TcCs2Br6, (110) film, around 11 Å in thickness, indices relative to the ordered structure's axes
functional: HSE06
remark: doubtful: the run may have ended in a false, metastable or unconverged electronic or spin state
work function Φ: 5.8 eV

Ba3HfZr2P6 in C2/m
functional: PBEsol
polycrystalline longitudinal elastic wave velocity v_l: 4.946 km s⁻¹
isotropic aggregate V_S: 2.830 km s⁻¹
θ_D^el: 325.8 K

Zn4Y2Mg in C2/m
functional: HSE06
formation energy: -0.3 eV/atom

Al8Rh in I4/mmm, (001) surface plane, 7.9 Å slab
functional: r2SCAN+SOC
remark: doubtful
average DOS within approximately ±0.2 eV of the Fermi level: 0.349 states/eV per atom

TiNb3Hf3C7 in Cm
functional: HSE06
average DOS within approximately ±0.4 eV of the Fermi level: 0.201 states/eV per atom

TlNO2 in P3121, (10-10) surface, 11.1 Å film
functional: HSE12s
electron affinity: 2.8 eV

SnRh3 in P63/mmc
functional: SOGGA
average DOS within approximately ±0.4 eV of the Fermi level: 0.918 states/eV per atom

Sc5PtIn4 in P4/mmm, (110) surface, 9.2 Å film
functional: HSE12s
average DOS within approximately ±0.2 eV of the Fermi level: 0.445 states/eV per atom